## amorphous In-Ga oxide (In:Ga = 3:1), O atom (bonded to 4 In; to 3 In without the defect; 2.84 Å from the defect) at interstitial H (charge -1; as H on metal; nearest metals In at 1.8 Å, In at 2.0 Å, Ga at 3.3 Å, Ga at 3.4 Å and Ga at 3.5 Å)
LAK on r2SCAN geometries results
remark: such values missed their lab check; a learned potential made the glass; usually not the lowest form at this charge; includes a lasting rearrangement of the glass
quadrupole coupling C_Q of ¹⁷O: -1.49 MHz

## amorphous In-Ga-Zn oxide (In:Ga:Zn = 5:1:3), O atom (bonded to 2 In and 1 Zn; 2.92 Å from the defect) at an O vacancy holding two H (charge +2; as one H on metal and a hydroxyl; the missing O was bonded to 3 In and 1 Zn; nearest metals In at 2.1 Å, In at 2.1 Å, In at 2.6 Å, Zn at 2.7 Å and In at 3.6 Å)
LAK on r2SCAN geometries results
remark: such values missed their lab check; a learned potential made the glass; includes a lasting rearrangement of the glass
quadrupole coupling C_Q of ¹⁷O: 3.13 MHz

## In-Ga-Zn oxide (amorphous, 4:2:3 metal atomic ratio), O atom (bonded to 2 In and 2 Zn; 3.72 Å from the defect) at interstitial H (charge -1; as a hydroxyl; nearest metals Zn at 2.6 Å, In at 2.6 Å, In at 2.7 Å, Ga at 2.8 Å and Ga at 3.1 Å)
HSE06 on r2SCAN geometries results
remark: such values missed their lab check; a learned potential made the glass; it may ionize in a larger cell; metals trap two of the electrons, and in HSE06 such forms are almost never as stable as charge +1; the sign means little, as η is near 1
quadrupole coupling C_Q of ¹⁷O: 2.69 MHz

## In-Ga-Zn oxide (amorphous, 5:1:6 metal atomic ratio), O atom (bonded to 2 In and 1 Zn; to 2 In, 1 Ga and 1 Zn without the defect; 2.67 Å from the defect) at an O vacancy holding one H (charge -1; as H on metal; the missing O was bonded to 1 In, 1 Ga and 2 Zn; nearest metals Zn at 2.0 Å, In at 2.1 Å, Zn at 2.3 Å, Ga at 2.4 Å and Zn at 2.9 Å)
LAK on r2SCAN geometries results
remark: such values missed their lab check; a learned potential made the glass; it may ionize in a larger cell; metals trap two of the electrons, and in HSE06 such forms are almost never as stable as charge +1
quadrupole coupling C_Q of ¹⁷O: 5.02 MHz

## a-InGaZnO4 model prepared by cooling at 3 K/ps, O atom (bonded to 1 In and 3 Zn; 3.05 Å from the defect) at an O vacancy (charge +2; the missing O was bonded to 2 In and 1 Ga; nearest metals In at 2.5 Å, In at 2.6 Å, Ga at 2.6 Å, Ga at 3.2 Å and Zn at 3.2 Å)
LAK on r2SCAN geometries results
remark: such values missed their lab check; a learned potential made the glass
quadrupole coupling C_Q of ¹⁷O: 3.39 MHz

## amorphous In-Ga-Zn oxide (In:Ga:Zn = 1:3:6), O atom (bonded to 2 Ga and 2 Zn at 1.89 to 2.11 Å), defect-free, quenched sample 1
r²SCAN results
remark: such values missed their lab check; a learned potential made the glass
quadrupole coupling C_Q of ¹⁷O: -2.59 MHz
field-gradient asymmetry η: 0.34

## amorphous In-Ga oxide (In:Ga = 1:1), O atom (bonded to 3 Ga; 2.64 Å from the defect) at an O vacancy (charge +2; the missing O was bonded to 1 In and 2 Ga; nearest metals Ga at 1.8 Å, In at 2.3 Å, Ga at 2.7 Å, Ga at 2.8 Å and In at 3.2 Å)
HSE06 on r2SCAN geometries results
remark: such values missed their lab check; a learned potential made the glass; includes a lasting rearrangement of the glass
quadrupole coupling C_Q of ¹⁷O: 5.82 MHz

## amorphous ternary oxide containing indium and gallium in a mole ratio of 2 to 1, O atom (bonded to 4 In at 2.05 to 2.43 Å), pristine structure from quench run 2
HSE06 on r2SCAN geometries results
remark: such values missed their lab check; a learned potential made the glass
quadrupole coupling C_Q of ¹⁷O: -3.34 MHz

## In-Ga-Zn oxide (amorphous, 3:1:2 metal atomic ratio), O atom (bonded to 1 In, 1 Ga and 2 Zn; 2.90 Å from the defect) at an O vacancy holding one H (charge +1; as H on metal; the missing O was bonded to 2 In and 1 Ga; nearest metals Ga at 1.8 Å, In at 2.2 Å, In at 2.4 Å, Ga at 3.4 Å and Zn at 3.5 Å)
r²SCAN results
remark: such values missed their lab check; a learned potential made the glass
quadrupole coupling C_Q of ¹⁷O: -2.78 MHz
field-gradient asymmetry η: 0.67

## amorphous ternary oxide containing indium and zinc in a mole ratio of 1 to 1, O atom (bonded to 3 In and 2 Zn; to 2 In and 2 Zn without the defect; 2.60 Å from the defect) at an O vacancy holding two H (charge 0; as two H on metals; the missing O was bonded to 4 In; nearest metals In at 2.1 Å, In at 2.2 Å, In at 2.2 Å, In at 2.3 Å and Zn at 3.5 Å)
LAK on r2SCAN geometries results
remark: such values missed their lab check; a learned potential made the glass
quadrupole coupling C_Q of ¹⁷O: -2.78 MHz

## amorphous ternary oxide containing indium and zinc in a mole ratio of 5 to 1, O atom (bonded to 3 In; 2.67 Å from the defect) at interstitial H (charge -1; as H on metal; nearest metals In at 1.9 Å, In at 2.0 Å, In at 2.2 Å, In at 3.2 Å and Zn at 3.3 Å)
HSE06 on r2SCAN geometries results
remark: such values missed their lab check; a learned potential made the glass; usually not the lowest form at this charge
quadrupole coupling C_Q of ¹⁷O: 5.15 MHz

## In-Ga-Zn oxide (amorphous, 1:2:1 metal atomic ratio), O atom (bonded to 2 In and 2 Ga; 3.51 Å from the defect) at interstitial H (charge -1; as H on metal; nearest metals Zn at 1.6 Å, In at 1.9 Å, Ga at 2.8 Å, In at 2.9 Å and In at 2.9 Å)
HSE06 on r2SCAN geometries results
remark: such values missed their lab check; a learned potential made the glass; usually not the lowest form at this charge
quadrupole coupling C_Q of ¹⁷O: 3.46 MHz

## amorphous ternary oxide containing indium and zinc in a mole ratio of 2 to 1, O atom (bonded to 3 In and 1 Zn; 3.53 Å from the defect) at interstitial H (charge -1; as a hydroxyl; nearest metals In at 2.5 Å, In at 2.8 Å, In at 2.8 Å, In at 3.1 Å and In at 3.4 Å)
LAK on r2SCAN geometries results
remark: such values missed their lab check; a learned potential made the glass; metals trap two of the electrons, and in HSE06 such forms are almost never as stable as charge +1; includes a lasting rearrangement of the glass; the sign means little, as η is near 1
quadrupole coupling C_Q of ¹⁷O: -1.56 MHz

## In-Ga-Zn oxide (amorphous, 2:1:1 metal atomic ratio), O atom (bonded to 2 In and 1 Ga; 2.92 Å from the defect) at interstitial H (charge -1; as a hydroxyl; nearest metals Zn at 2.5 Å, Ga at 2.8 Å, In at 2.8 Å, In at 3.0 Å and In at 3.0 Å)
LAK on r2SCAN geometries results
remark: such values missed their lab check; a learned potential made the glass; it may ionize in a larger cell; metals trap two of the electrons, and in HSE06 such forms are almost never as stable as charge +1
quadrupole coupling C_Q of ¹⁷O: 5.21 MHz

## In-Ga-Zn oxide (amorphous, 4:1:1 metal atomic ratio), O atom (bonded to 3 In; 2.54 Å from the defect) at an O vacancy holding one H (charge -1; as H on metal; the missing O was bonded to 2 In and 2 Ga; nearest metals Ga at 1.8 Å, Ga at 2.2 Å, In at 2.3 Å, In at 2.3 Å and Ga at 3.4 Å)
r²SCAN results
remark: such values missed their lab check; a learned potential made the glass; the structure isn't a minimum in HSE06; it may ionize in a larger cell; metals trap two of the electrons, and in HSE06 such forms are almost never as stable as charge +1
quadrupole coupling C_Q of ¹⁷O: 4.80 MHz
field-gradient asymmetry η: 0.18

## amorphous In-Zn oxide (In:Zn = 1:5), O atom (bonded to 1 In and 3 Zn; 2.76 Å from the defect) at an O vacancy (charge +2; the missing O was bonded to 4 Zn; nearest metals Zn at 2.0 Å, Zn at 2.4 Å, Zn at 2.4 Å, Zn at 2.5 Å and Zn at 3.2 Å)
LAK on r2SCAN geometries results
remark: such values missed their lab check; a learned potential made the glass; includes a lasting rearrangement of the glass
quadrupole coupling C_Q of ¹⁷O: -0.89 MHz

## In-Ga-Zn oxide (amorphous, 1:1:2 metal atomic ratio), O atom (bonded to 1 In and 3 Zn at 1.94 to 2.14 Å), pristine structure from quench run 4
LAK on r2SCAN geometries results
remark: such values missed their lab check; a learned potential made the glass
quadrupole coupling C_Q of ¹⁷O: -1.40 MHz

## In-Ga-Zn oxide (amorphous, 2:2:1 metal atomic ratio), O atom (bonded to 2 In, 1 Ga and 1 Zn at 1.96 to 2.19 Å), pristine structure from quench run 5
LAK on r2SCAN geometries results
remark: such values missed their lab check; a learned potential made the glass
quadrupole coupling C_Q of ¹⁷O: 4.42 MHz

## amorphous In-Ga oxide (In:Ga = 1:2), O atom (bonded to 1 In and 3 Ga; 3.87 Å from the defect) at an O vacancy holding two H (charge 0; as two H on metals; the missing O was bonded to 1 In and 2 Ga; nearest metals Ga at 1.9 Å, In at 2.4 Å, In at 3.1 Å, Ga at 3.3 Å and Ga at 3.4 Å)
HSE06 on r2SCAN geometries results
remark: such values missed their lab check; a learned potential made the glass; includes a lasting rearrangement of the glass
quadrupole coupling C_Q of ¹⁷O: -3.19 MHz

## amorphous ternary oxide containing gallium and zinc in a mole ratio of 1 to 1, O atom (bonded to 2 Ga and 1 Zn; 2.73 Å from the defect) (the higher in coupling of 2 such) at an O vacancy holding two H (charge 0; as two H on metals; the missing O was bonded to 2 Ga and 2 Zn; nearest metals Ga at 1.9 Å, Zn at 2.3 Å, Zn at 2.7 Å, Zn at 3.0 Å and Ga at 3.0 Å)
HSE06 on r2SCAN geometries results
remark: such values missed their lab check; a learned potential made the glass
quadrupole coupling C_Q of ¹⁷O: 6.41 MHz

## amorphous In-Zn oxide (In:Zn = 1:3), O atom (bonded to 2 In and 2 Zn; 3.36 Å from the defect) at an O vacancy (charge 0; the missing O was bonded to 4 Zn; nearest metals Zn at 1.5 Å, Zn at 1.9 Å, Zn at 2.2 Å, Zn at 2.3 Å and Zn at 3.3 Å)
LAK on r2SCAN geometries results
remark: such values missed their lab check; a learned potential made the glass; includes a lasting rearrangement of the glass
quadrupole coupling C_Q of ¹⁷O: 2.29 MHz

## In-Ga-Zn oxide (amorphous, 2:1:2 metal atomic ratio), O atom (bonded to 1 In, 1 Ga and 1 Zn; 3.28 Å from the defect) at an O vacancy (charge 0; the missing O was bonded to 1 In, 1 Ga and 1 Zn; nearest metals Ga at 1.6 Å, Zn at 1.6 Å, In at 2.0 Å, In at 3.5 Å and Ga at 3.6 Å)
LAK on r2SCAN geometries results
remark: such values missed their lab check; a learned potential made the glass; the sign means little, as η is near 1
quadrupole coupling C_Q of ¹⁷O: 3.60 MHz